Computed values

Calculations on orthorhombic DyWB4 (Pbam, No. 55) (at T = 600 K) with DFT-r2SCAN yield a frequency below which heat is carried in 100 nm grains (50%) of 104 cm-1 and a frequency below which heat is carried in 100 nm grains (90%) of 412 cm-1.